{"compound": "SrPdAuIn2", "space_group": "P4/nmm", "method": "DFT (r2SCAN)", "ΔEf [eV/atom]": -0.66}